Calculations on Cu substituting for Pt in Pt3In2 [P63/mmc] (1 in 24) with PET-OMat-S (machine-learned potential) yield an energy of substitution of 0.61 eV. Calculations on substitutional germanium on the aluminum site (site 2 of 3) in monoclinic Ga5Al3Sb8 [Cm] (1 in 6) with OFR2 (remark: doubtful: it includes the strain energy of another functional's geometry) yield an energy of substitution of 1.15 eV. With HSE06 hybrid DFT, we obtain for Cu substituting for Co in TiVMoCo [P4mm] (1 in 8) (remark: doubtful: it includes the strain energy of another functional's geometry) an energy of substitution of -0.03 eV. With r2SCAN+D4, we obtain for substitutional thallium on the mercury site in hexagonal Hg3AsS4Br [P63mc] (1 in 12) an energy of substitution of 0.36 eV. Calculations on P substituting for C in LaPt2B2C [I4/mmm] (1 in 5) with DFT (PBEsol) yield an energy of substitution of 0.66 eV. Calculations on substitutional copper on the germanium site (site 1 of 2) in trigonal Pt2Ge [P31m] (1 in 9) with r2SCAN meta-GGA (remark: doubtful) yield an energy of substitution of 1.37 eV. With HSE06 hybrid DFT, we obtain for S substituting for O (next to 2 Nb) in KNbO3 [P4mm] (1 in 24) an energy of substitution of 4.11 eV. With r2SCAN meta-GGA, we obtain for substitutional calcium on the chromium site in C40 CrSi2 [P6222] (1 in 9) an energy of substitution of 4.70 eV. With r2SCAN meta-GGA, we obtain for substitutional nickel on the silicon site in tetragonal Sc4SiTe3 [I4/mmm] (1 in 4) an energy of substitution of 1.35 eV. Calculations on Pt substituting for Ag in Sc2IrAg [P4/mmm] (1 in 8) with DFT (PBEsol) yield an energy of substitution of -1.97 eV. With MACE-MPA-0 (machine-learned potential), we obtain for Ge substituting for Sn in Mg2SnSiP4 [I-4] (1 in 8) an energy of substitution of 0.15 eV. Calculations on substitutional nitrogen on the oxygen site (site 2 of 3) in trigonal Pb3Hf2SnO9 [P3m1] (1 in 18) with MACE-MPA-0+D3(BJ) (machine-learned potential) yield an energy of substitution of 4.49 eV.